[Au(C<sub>2</sub>H<sub>9</sub>N<sub>2</sub>)(OH)]⁺(aq), linear, singlet, ligand bound by 1 amine N, protonated at amine N; ligand, in any protonation state: ethylenediamine by B3LYP-D4/C-PCM with 12 explicit outer waters -> average Au–N(amino) bond distance 2.069 angstrom, average Au–OH bond length 2.038 angstrom, total number of HBs donated to the outer solvating waters 6, count of accepted hydrogen bonds from outer-sphere water 2
[Au(NH<sub>2</sub>OH)(H<sub>2</sub>O)]⁺(aq), linear, singlet, ligand bound by 1 amine N, protonated at O on N; ligand, in any protonation state: hydroxylamine by B3LYP-D4/C-PCM with 12 explicit outer waters -> average Au–N(amino) bond distance 2.037 angstrom, d<sub>avg</sub>(Au–OH₂) 2.071 angstrom, total number of HBs donated to the outer solvating waters 5, count of accepted hydrogen bonds from outer-sphere water 1